Computed values

1. Cd2HgZnS4 [P3m1]: PBEsol lowest zone-center optical phonon frequency (negative if imaginary) 25.46 cm⁻¹
2. MgPtPdAl [F-43m]: HSE06 (remark: without LO-TO splitting) maximum zone-center phonon frequency (no LO-TO splitting) 313 cm⁻¹